Computed values

W2RuCuAl8 (P312) was studied in MACE-MPA-0 (machine-learned potential), where its lowest optical-branch frequency at the BZ center (negative for an imaginary mode) equals 80.85 cm⁻¹.

K3NaN4Cl2 (Cm) was studied in hybrid DFT (HSE06), where its V/N equals 22.5 Å3/atom.

Within PET-OMAD-S (machine-learned potential), Ga2AlPAs2 (I-4m2) is found to have an elastic stiffness coefficient c44 of 48.29 GPa, a Poisson's ratio (Voigt–Reuss–Hill average) of 0.272, a hardness (Vickers, empirical estimate) of 5.620 GPa, a speed of sound (longitudinal, polycrystalline) of 5.202 km/s, a polycrystalline shear wave velocity of 2.911 km/s and a Debye temperature ΘD from the average sound velocity of 344.9 K.

Within DFT (r2SCAN), ZrNiZnAl (P-3m1) is found to have an electrical resistivity at 300 K of 58.6 μΩ-cm.